Calculated properties

hexagonal yttrium oxysulfide (space group P-3m1) by DD-r2SCANH with spin-orbit coupling → DD-r2SCANH minimum direct gap minus fundamental gap 0.24 eV